DFT results

HgZn$_5$S$_4$Se$_2$ [Cm] by r2SCAN → direction-averaged hole mass m$_h$ (harmonic mean) 0.443 m_e